DFT results

Formula, System, Method, Remark, Vertical IP [eV], First adiabatic ionization energy [eV], Vertical electron affinity (VEA) [eV], EA_ad [eV], Vertical photodetachment energy of the anion [eV]
gaseous InMe(CF3), name: methyl(trifluoromethyl)indium, PBE0-D3(BJ)//ωB97X-D3(BJ), not checked against measurements, 7.82, 6.73, 1.45, 1.95, 2.28